Simulation summary

litharge (PbO), freestanding sheet, 1L nanosheet
functional: r2SCAN+rVV10
computed band gap: 3.05 eV
experimental value: bulk PbO (tetragonal, P4/nmm): band gap 1.9 eV (indirect)

monoclinic MoWTe4 (C2/m, No. 12), freestanding sheet, number of layers: 2
functional: r2SCAN+rVV10
E_vac − E_CBM: 3.83 eV

wurtzite CdSe (P63mc), (10-10) surface, 7.6 Å film
functional: HSE
computed band gap: 2.21 eV
experimental value: bulk CdSe (P63mc): band gap 1.74 eV (300 K)

orthorhombic KNaMn2Fe2As4 (Cmm2, No. 35)
functional: r²SCAN
magnetization M: 0.79 μB per atom

cubic Laves phase CaPt2
functional: r²SCAN
lattice constant a: 7.658 Å
experimental value: a = 7.629 Å (C15 Cu2Mg type)

orthorhombic In2Al2AsSb3 (Pmm2, No. 25), Ti(In) (next to 4 Sb), doped with 25% titanium
functional: r²SCAN
lattice constant a: 4.337 Å
lattice constant b: 4.370 Å
c-axis lattice parameter: 12.72 Å
avg. dopant–NN distance (4 neighbors): 2.734 Å
volumetric strain based on volume per atom: -1.042 %

monoclinic Mg4Zn4TeSe7 (Pm, No. 6)
functional: PET-OMat-S+D3(BJ) (machine-learned potential)
cell volume per atom: 25.0 Å3/atom

NiAgCu2 (P21/m)
functional: EAM (force field)
remark: without LO-TO splitting
highest-frequency Γ mode without LO–TO splitting: 253 1/cm

trigonal Ga4N3P (P3m1, No. 156), neutral Ga(P), 32 atoms per supercell
functional: GGA-PBE
average outward relaxation of the first-neighbor shell around the defect: 0.057 Å
displacement d_max of the most displaced host atom: 0.133 Å

trigonal Ga4SbAs3 (P3m1, No. 156), Ge(Ga) (site 3 of 4), 1 in every 16 substituted
functional: PBEsol0
computed HOMO-LUMO energy gap ΔEHL: 0.000 eV

monoclinic Mg6SbP2As (C2/m, No. 12)
functional: PET-OMat-S (machine-learned potential)
formation energy per atom: -0.42 eV/atom

In6Te2SSe3, freestanding sheet
functional: PET-OMAD-S (machine-learned potential)
remark: doubtful: the cell and its end members may not have kept one structure
mixing energy relative to isostructural In2TeSe and In2SSe sheets: -7.073 meV/atom